Computed values

compound; case; method; remark; binding energy of occupied level 1 counted down from the HOMO, degenerate levels counted once [eV]; binding energy of occupied level 2 counted down from the HOMO, degenerate levels counted once [eV]; binding energy of occupied level 3 counted down from the HOMO, degenerate levels counted once [eV]; binding energy of occupied level 4 counted down from the HOMO, degenerate levels counted once [eV]; binding energy of occupied level 5 counted down from the HOMO, degenerate levels counted once [eV]; binding energy of occupied level 6 counted down from the HOMO, degenerate levels counted once [eV]
gaseous Ru(CO)2(tBu-dad); name: dicarbonyl(1,4-di-tert-butyl-1,4-diazabutadiene)ruthenium; G0W0@ωB97X-D3(BJ)//ωB97X-D3(BJ); "not checked against measurements; a ground state's spin is unsure"; 6.0; 7.9; 8.5; 8.9; 9.3; 9.4
gaseous Mo(OH)3; name: trihydroxomolybdenum; G0W0@ωB97X-D3(BJ)//ωB97X-D3(BJ); not checked against measurements; 8.4; 8.4; 8.8; 11.5; 11.8; 11.9